amorphous In-Ga-Zn oxide (In:Ga:Zn = 1:4:1), Zn atom (bonded to 5 O; to 4 O without the defect; 3.07 Å from the defect) at interstitial H (charge -1; as a hydroxyl; nearest metals Ga at 2.4 Å, Ga at 2.6 Å, Zn at 2.7 Å, Ga at 2.8 Å and In at 3.0 Å)
functional: HSE06 on r²SCAN geometries
remark: such values missed their lab check; a learned potential made the glass; it may ionize in a larger cell; metals trap two of the electrons, and in HSE06 such forms are almost never as stable as charge +1
C_Q(⁶⁷Zn): 39.4 MHz